Simulation summary

Al3NiRu2 (#65), (0 1 0) face, 18.5 Å thick film / PBE / WF 4.8 eV
C3Ge2Si5 (#44) / optB86b-vdW (remark: doubtful: it includes the strain energy of another functional's geometry) / formation energy 0.2 eV/atom
magnesium metagermanate (#12) / PBEsol (remark: doubtful) / harmonic mean of the directional hole effective masses 7.672 m_e
AlCTaTi (#164), zinc dopant on an aluminum site, 1 out of 8 / PBEsol / near-Fermi-level density of states (DOS, window half-width ≈ 0.4 eV) 0.346 states/eV per atom
L11 CuNi / LDA / calculated VBM–CBM gap 0.0 eV
C14 Fe2Sc (#194), manganese dopant on an iron site (site 1 of 2), 12.5% Mn doping / r2SCAN / near-Fermi-level density of states (DOS, window half-width ≈ 0.4 eV) 0.741 states/eV per atom / spin polarization near EF -8.65 % / total spin magnetic moment of the cell 11.68 μ_B / max. atomic spin moment ms 2.169 μ_B
bunsenite (nickel oxide) / PBE (remark: not the ground state; doubtful) / near-Fermi-level density of states (DOS, window half-width ≈ 0.4 eV) 0.583 states/eV per atom
HfSi2Ti (#11), (0 1 0) face, 3.7 Å thick film / r2SCAN / near-Fermi-level density of states (DOS, window half-width ≈ 0.2 eV) 0.587 states/eV per atom
BaGa2As2 (P21/c), (010) surface, 19.7 Å film / HSE06@PBE / calculated VBM–CBM gap 1.4 eV
RbAg4In6 (P-6m2) / WC / near-Fermi-level density of states (DOS, window half-width ≈ 0.4 eV) 0.332 states/eV per atom
Ge3Si (#115) / HSE03 / calculated VBM–CBM gap 0.8 eV
AgPd2Sn2 (#156), (11-20) face, 8.9 Å thick film / r2SCAN (remark: doubtful) / near-Fermi-level density of states (DOS, window half-width ≈ 0.2 eV) 0.347 states/eV per atom
Mo2NbSe8W (#25), arsenic dopant on a selenium site (site 1 of 4), 1 out of 16 / r2SCAN+D3(BJ) / lattice parameter along the a axis 3.343 angstrom / unit-cell parameter b 12.88 angstrom / lattice parameter c 5.787 angstrom / average of the 3 shortest interatomic distances from the doping site 2.552 angstrom / relative change in mean atomic volume -0.158 %
zinc silicate (#55), (0 1 0) face, 4.7 Å thick film / PBEsol / CBM depth below vacuum 3.4 eV
BSbO4 (I41/amd) / r2SCAN / mean atomic volume 9 A^3/atom
C3In6S2Te (#8) / MACE-MPA-0 (machine-learned potential) / bulk modulus 28 GPa